Simulation summary

When the (11-20) surface of SnGeSTe (space group R3m) (8.3 Å film) is calculated with DFT-PBE, the electron affinity is 3.96 eV.